{"formula": "an isolated pair of neutral S and Au atoms", "case": "lowest electronic state found, positive if the Au end is positive", "xc": "scalar-relativistic r2SCAN", "dipole moment at a separation of 0.3 Å [D]": 1.01, "dipole moment at a separation of 0.35 Å [D]": 2.17, "dipole moment at a separation of 0.4 Å [D]": 2.92, "dipole moment at a separation of 0.45 Å [D]": 3.37, "dipole moment at a separation of 0.5 Å [D]": 3.45, "dipole moment at a separation of 0.6 Å [D]": 2.45}
{"formula": "He + Mg system (two neutral atoms in free space)", "case": "for the lowest state found, signed by the polarity of the magnesium end", "xc": "scalar-relativistic r2SCAN", "dipole moment at a separation of 0.05 Å [D]": 0.00, "dipole moment at a separation of 0.07 Å [D]": 0.07, "dipole moment at a separation of 0.1 Å [D]": 0.15, "dipole moment at a separation of 0.125 Å [D]": 0.10, "dipole moment at a separation of 0.15 Å [D]": -0.01, "dipole moment at a separation of 0.2 Å [D]": -0.21}
{"formula": "gaseous HfCl3(OSiH3)", "xc": "PBE0-D3(BJ)", "dipole moment [D]": 1.93, "ε_HOMO [eV]": -9.39, "calculated HOMO/LUMO gap, ΔEH-L [eV]": 7.87, "zero-point vibrational energy [kJ mol⁻¹]": 85.8, "entropy at 298 K and standard pressure [J/(mol K)]": 433, "strongest IR band position (harmonic) [cm⁻¹]": 953}
{"formula": "gaseous SiMe3(SiH3)", "xc": "PBE0-D3(BJ)", "dipole moment [D]": 1.29, "ε_HOMO [eV]": -7.51, "calculated HOMO/LUMO gap, ΔEH-L [eV]": 7.21, "zero-point vibrational energy [kJ mol⁻¹]": 355.3, "entropy at 298 K and standard pressure [J/(mol K)]": 391, "strongest IR band position (harmonic) [cm⁻¹]": 840}
{"formula": "Mo + Sn system (two neutral atoms in free space)", "case": "for the lowest state found, signed by the polarity of the tin end", "xc": "scalar-relativistic r2SCAN", "dipole moment at a separation of 1.4 Å [D]": -1.56, "dipole moment at a separation of 1.5 Å [D]": 0.17, "dipole moment at a separation of 1.6 Å [D]": -0.26, "dipole moment at a separation of 1.8 Å [D]": -0.90, "dipole moment at a separation of 2 Å [D]": -1.36, "dipole moment at a separation of 2.2 Å [D]": -1.71}
{"formula": "Ne + Al system (two neutral atoms in free space)", "case": "for the lowest state found, signed by the polarity of the aluminum end", "xc": "scalar-relativistic r2SCAN", "dipole moment at a separation of 2.6 Å [D]": -0.61, "dipole moment at a separation of 2.8 Å [D]": -0.39, "dipole moment at a separation of 3 Å [D]": -0.25}
{"formula": "gaseous Mo((CH3)3CNH)Cl4", "xc": "ωB97X-D3(BJ)", "dipole moment [D]": 4.57}
{"formula": "Li + Ge system (two neutral atoms in free space)", "case": "for the lowest state found, signed by the polarity of the germanium end", "xc": "scalar-relativistic r2SCAN", "dipole moment at a separation of 0.7 Å [D]": -1.86, "dipole moment at a separation of 0.8 Å [D]": -1.77, "dipole moment at a separation of 0.9 Å [D]": -1.73, "dipole moment at a separation of 1 Å [D]": -1.71, "dipole moment at a separation of 1.1 Å [D]": -1.71, "dipole moment at a separation of 1.2 Å [D]": -1.74}
{"formula": "gaseous InCl2(OSiH3)", "case": "name: dichloro(siloxo)indium", "xc": "ωB97M-V without VV10//ωB97X-D3(BJ)", "dipole moment [D]": 0.19}
{"formula": "Si + In system (two neutral atoms in free space)", "case": "for the lowest state found, signed by the polarity of the indium end", "xc": "scalar-relativistic r2SCAN", "dipole moment at a separation of 0.25 Å [D]": -1.88, "dipole moment at a separation of 0.3 Å [D]": -0.96, "dipole moment at a separation of 0.35 Å [D]": -1.11, "dipole moment at a separation of 0.4 Å [D]": -1.08, "dipole moment at a separation of 0.45 Å [D]": 1.49, "dipole moment at a separation of 0.5 Å [D]": 1.51}
{"formula": "gaseous Re(NH2)", "case": "name: amidorhenium", "xc": "ωB97M-V without VV10//ωB97X-D3(BJ)", "dipole moment [D]": 0.61}
{"formula": "gaseous Ti(N(CH3)2)(SiH3)Cl2", "xc": "ωB97X-D3(BJ)", "dipole moment [D]": 4.06}